r²SCAN+rVV10 run on BaNd₂NiO₅ (Immm) finished: formation energy = -2.99 eV per atom
r2SCAN meta-GGA run on Mn₅Ir₂PtN (P4/mmm) finished: formation energy = -0.50 eV per atom